First-principles data

With r²SCAN+rVV10, we obtain for bulk diffusion of O in Rh (remark: the same calculation in r2SCAN missed its lab check) a migration barrier of the interstitial O of 1.55 eV.